First-principles data

ordered Hf₀.₅Zr₀.₅O₂ in Pc, yttrium incorporated on the zirconium sublattice next to carbon incorporated on the oxygen sublattice (YZr–CO), polar orthorhombic phase, Hf and Zr in alternate (001) planes, charge +2, spin 1/2, on the O site with 2 Hf and 2 Zr at a mean 2.19 Å, about C1 symmetry, nucleus: Hf with 6 O at 2.02 to 2.30 Å and 1 C at 2.26 Å, 2.26 Å from the atom with the most spin by PBEsol on HSE06 geometries → spin-up minus spin-down electron count in the atom's Voronoi cell 0.077 electrons
excess hydrogen atom in a-Ru₈₀P₂₀, one simulated sample, most stable site, local environment of Ru at 1.74, 1.83 and 2.11 Å, neglecting zero-point motion by RPBE on rescaled r2SCAN geometries (remark: the same calculation in r2SCAN missed its lab check on diffusion barriers; a learned potential made the glass) → dissolution energy per atom from gaseous H₂ at the most stable site 0.06 eV